Calculated properties

According to optB88-vdW, monoclinic ordered WTe1.25Se0.75 (Cm) (remark: doubtful: it includes the strain energy of another functional's geometry) has an energy of mixing from WSe2 and WTe2 in the P63/mmc structure of 19.26 meV/atom.